Calculations on wurtzite magnesium telluride with HSE06 yield a calculated minimum vertical gap between the valence and conduction bands of 3.38 eV and a calculated band gap including spin-orbit coupling of 3.09 eV. In the lab, it shows a band gap of 3.49 eV (β, wurtzite, direct).